| Compound | Symmetry | System | Functional | Remark | Result |
|---|---|---|---|---|---|
| IrAuAg2 | Pmm2 | - | PET-OMat-S (machine-learned potential) | without LO-TO splitting | highest optical phonon frequency at Γ 180 cm^-1 |
| GaLiSiO4 | C2/m, monoclinic | - | HSE06 hybrid DFT | - | calculated band gap E_g 5.53 eV |
| Zn4MgO5 | R-3m, rhombohedral | - | rigid-ion Morse (force field) | - | wavenumber of the lowest-lying optical phonon at the Brillouin zone centre (negative if imaginary) 95.21 cm^-1 |
| Fe6NiPt | P4/mmm | - | DFT (PBEsol) | - | theoretical density 10.35 g/cm^3; mean nearest-neighbour distance 2.468 Å; lattice parameter along the a axis 3.899 Å; c 6.214 Å; average distance from the Ni site to its 8 nearest neighbors 2.444 Å |
| Sn2SSe3 | P3m1, trigonal | - | PBE+D3(BJ) | - | lattice parameter along the a axis 3.798 Å; c 11.91 Å; theoretical density 5.654 g/cm^3; mean nearest-neighbour distance 2.687 Å |
| GaRhLi2 | F-43m, cubic | - | rSCAN | - | average DOS within approximately ±0.2 eV of the Fermi level 0.317 states/eV per atom; mean Fermi speed 8.116 10⁵ m/s |
| TiW2HfO8 | Cmm2, orthorhombic | (001)-plane biaxial strain: -1.5% | PET-OMAD-S (machine-learned potential) | - | strain energy E_s 4.663 meV/atom; average in-plane normal stress (+ tensile, − compressive) -4.362 GPa |
| Ni3CoSi4 | Pmc21, orthorhombic | (001)-plane biaxial strain: +1.6% | r2SCAN meta-GGA | - | average DOS within approximately ±0.4 eV of the Fermi level 0.287 states/eV per atom |
| Al4GaInN6 | P3m1, trigonal | - | DFT (PBEsol) | - | lattice parameter along the a axis 3.185 Å; c 15.57 Å; theoretical density 4.570 g/cm^3; mean nearest-neighbour distance 1.914 Å; shortest N–X distance (X in the first shell) 1.873 Å; maximum distance from N to its first-shell neighbors 2.062 Å |
| Ti2CaBaO6 | P4/mmm, tetragonal | - | SCAN | - | calculated minimum direct band gap 2.260 eV |
| CoMnSr2O6 | P4/mmm, tetragonal | - | DFT (PBE) | - | lattice parameter along the a axis 3.805 Å; c 7.820 Å; theoretical density 5.648 g/cm^3; mean nearest-neighbour distance 2.063 Å; shortest Co–X distance (X in the first shell) 1.902 Å; maximum distance from Co to its first-shell neighbors 1.991 Å |
| Sb2Te3 | - | ultrathin sheet, uniaxial strain ε_yy = +4%, y in-plane and ⊥ shortest lattice vector | DFT (PBE) | - | E_vac − E_VBM 4.69 eV |
| Sr2AlNbO6 | P4/mmm | on the lattice of Sr2FeNbO6 | HSE06 hybrid DFT | - | calculated minimum direct band gap 2.407 eV |
| AlGaCr4C2 | P-6m2, hexagonal | (0001)-plane biaxial strain: -1% | DFT (PBE) | - | average volume per atom 11.0 Å³ per atom |
| CuAu-type BiNa | - | - | revPBE | without LO-TO splitting | highest optical phonon frequency at Γ 147 cm^-1 |
| ZnCdSSe | Pmm2, orthorhombic | (100)-plane biaxial strain: +2.25% | DFT (PBEsol) | doubtful: the result may have an error that comes from the set-up or the analysis; without LO-TO splitting | highest optical phonon frequency at Γ 261 cm^-1 |